First-principles data

Hf8N7 (P-3m1), (20-21) surface
functional: r²SCAN
E_surf: 1.94 J m-2

Ca2MnAl3 (P63/mmc), (30-34) surface
functional: r²SCAN
E_surf: 1.11 J m-2

BiI2F (01-11) (P-3m1, trigonal)
functional: r2SCAN+rVV10
E_surf: 0.22 J m-2

ScCoPd2 (111) (P4/mmm, tetragonal)
functional: GGA-PBEsol
E_surf: 1.87 J m-2

La2ZnO2 (I4/mmm), (105) surface
functional: r²SCAN
E_surf: 0.71 J m-2

CsLiSn2 (Fd-3m), (311) surface
functional: r²SCAN
remark: may be polar
E_surf: 0.35 J m-2

Mn2NbSb (I4/mmm), (112) surface
functional: r²SCAN
E_surf: 0.96 J m-2

Th4AuAs3 (I4/mmm), (100) surface
functional: r2SCAN+rVV10
E_surf: 1.11 J m-2

V2Fe4BeSi (112) (P4/mmm, tetragonal), spin-paired calculation
functional: r²SCAN
E_surf: 3.37 J m-2

Co3Si5 (001) (P-4n2, tetragonal)
functional: r²SCAN
remark: perhaps lowered by a distortion
E_surf: 0.82 J m-2

Na2Mn2GeO5 (010) (Pnma, orthorhombic)
functional: r²SCAN
E_surf: 0.58 J m-2

MnFe6 (10-12) (P-6m2, hexagonal)
functional: r²SCAN
E_surf: 2.05 J m-2

LiSi2N3 (20-21) (P61, hexagonal)
functional: r²SCAN
remark: may be polar
E_surf: 2.58 J m-2

NaIn3 (110) (C2/m, monoclinic)
functional: r²SCAN
E_surf: 0.49 J m-2

Ca5Sb3 (10-10) (P63/mcm, hexagonal)
functional: r2SCAN+rVV10
E_surf: 0.79 J m-2

Mn2Co4GeSi (112) (P4/mmm, tetragonal)
functional: r²SCAN
E_surf: 2.22 J m-2